Calculated properties

compound  space group  theory  computed band gap by G0W0, before the exciton [eV]
Ba6CeO8  Fm-3m  G0W0@r2SCAN, before the exciton  4.64
lithium tungstate(IV)  -  G0W0@r2SCAN, before the exciton  5.94
monoclinic F13Hf2Na5  C2/m  G0W0@r2SCAN, before the exciton  11.50
Li4ZrO4  Cmcm  G0W0@r2SCAN, before the exciton  7.13